Simulation summary

We ran r2SCAN+D3(BJ)-ATM on a neutral K interstitial in CsKCdSn (Amm2) (32-atom cell, from the pure elements) and found that its defect formation energy is 0.66 eV.
We ran r2SCAN+rVV10 on a substitutional Te impurity at the vanadium site (Te_V) in zircon-type scandium vanadate (on 1 of 8 sublattice sites) and found that its net spin moment of the cell is 1 μB and its largest spin moment on one atom is 0.159 μB.
When ordered Zr0.2Ti0.8(101) surface (No. 87) (10.5 Å thick film) is calculated with GGA-PBEsol, the work function is 3.67 eV.
When a substitutional Sb impurity at the Ti site (SbTi) in rock-salt titanium nitride (No. 225) (on 1 of 27 sublattice sites) is calculated with PET-OMat-S (machine-learned potential), the substitution energy is 7.75 eV.
When the neutral Ca vacancy (VCa) in CaPPt (No. 164) (54-atom supercell, referenced to the pure elements) is calculated with r²SCAN (remark: doubtful), the defect formation energy is 4.11 eV.
When the neutral O vacancy (VO) in B2Eu3O6 (No. 167) (44-atom simulation cell) is calculated with HSE, the calculated widest gap near the Fermi level is 2.233 eV, the calculated gap between filled and empty levels is 2.233 eV, the net spin moment of the cell is 84 μB and the largest spin moment on one atom is 6.846 μB.
When KScSe2(10-10) surface (No. 164) (13.6 Å thick film) is calculated with PET-OMat-S (machine-learned potential), the surface energy is 0.34 J/m2.
We ran HSE on B2Ni3Pd (No. 42) (remark: doubtful: it includes the strain energy of another functional's geometry) and found that its energy of formation is -0.14 eV/atom.
When AlCaGaIr(001) surface (No. 12) (21.3 Å thick film) is calculated with vdW-DF-cx, the work function is 3.74 eV.
We ran r²SCAN on Co3Ni3Pd2(11-20) surface (No. 160) (3.8 Å thick film) and found that its net moment is 1.18 μB/atom.
We ran r2SCAN+SOC on Ga2PtZr(001) surface (No. 62) (9.8 Å thick film) and found that its density of states within about 0.2 eV of the Fermi level is 0.530 states/eV per atom.
When the (010) surface of VCr5 (Cmmm) (18.0 Å film) is calculated with LDA, the density of states within about 0.2 eV of the Fermi level is 0.738 states/eV per atom.